{"compound": "reaction of Rh(C5H7O2)(cod) with BCl3 in the gas phase to give Rh(cod)Cl and BCl2OC(CH3)(CHC(CH3)(O))", "system": "acac: acetylacetonate, cod: 1,5-cyclooctadiene", "method": "PBE0-D3(BJ)//ωB97X-D3(BJ)", "remark": "not checked against measurements", "relative enthalpy ΔH of the singlet TS in step 2 of 2 at 298 K (separated reactants as zero) [kJ/mol]": -35.7}